DFT results

## bare (100) face of TiN, reaction MoCl5 → MoCl4* + Cl* at a full inhibitor layer of benzoic acid (bound by PhCOOH → C7H5O2* + ½ H2; 5.6 per nm²), 1.78 nm² cell, gas at 10 Pa
transition-state theory on optB88-vdW//r2SCAN+rVV10 results
remark: not checked against measurements; a surface atom is drawn up, over an unknown barrier; each molecule is taken to wait as the bound ion; from a constrained structure, not a true saddle; with estimated vibrations
lg of the reactive collision probability at the surface at 400 °C: -39.0